orthorhombic ordered Ge0.5Si0.5O2 (space group Cmmm), +2% [100] uniaxial strain by GLLB-SC → electron effective mass m* 0.38 m₀
BeCd2HgTe4 (space group Pmm2) by WC → electron effective mass m* 0.07 m₀
tetragonal SnHfSi2O8 (space group I-4m2), using the HfGeSi2O8 cell parameters by r2SCAN → electron effective mass m* 0.46 m₀
rhombohedral Sn3Hf3N8 (space group R3) by BLYP → electron effective mass m* 0.29 m₀
orthorhombic Cu2CsBr3 (space group Cmcm), using the CsCu2Cl3 cell parameters by PBEsol → electron effective mass m* 0.31 m₀
rhombohedral Zn7S4Se3 (space group R3m) by optB88-vdW → electron effective mass m* 0.13 m₀
monoclinic GaYN2 (space group Cm), using the InGaN2 cell parameters by LDA → electron effective mass m* 0.29 m₀
trigonal ordered CuIn0.5Ga0.5O2 (space group P-3m1) by r2SCAN+rVV10 → electron effective mass m* 0.46 m₀
ZnSiN2 (space group P3m1) by mBJ → electron effective mass m* 0.29 m₀
willemite-II silicon nitride (space group I-43d), +2.4% [001] uniaxial strain by PBE (remark: doubtful: the k-points may have missed a band edge, or a crossing of bands) → electron effective mass m* 0.79 m₀ [experimental value: Si3N4 (amorphous): electron mass 0.5 m_e (film, approximate value)]
Hf2ZrTiO8 (space group Pmm2), +2% biaxial strain in the (001) plane by PBEsol → electron effective mass m* 1.17 m₀
trigonal Zn2HgS3 (space group P3m1), biaxial ε∥ = +1%, (0001) plane by PBEsol → electron effective mass m* 0.10 m₀
monoclinic SnZrSr2O6 (space group C2/m), +1.5% biaxial (001) strain at constant perpendicular cell length by PBE → electron effective mass m* 0.48 m₀
monoclinic SnMg3O4 (space group Cm), using the Mg3ZnO4 cell parameters by PBEsol → electron effective mass m* 1.35 m₀
trigonal ordered In0.5Ga0.5N (space group P3m1), biaxial ε∥ = +2.4%, (0001) plane by PBEsol (remark: doubtful: the gap is so narrow that the bands may be inverted) → electron effective mass m* 0.04 m₀
α-LiSiNO by PBE+D3 → electron effective mass m* 0.50 m₀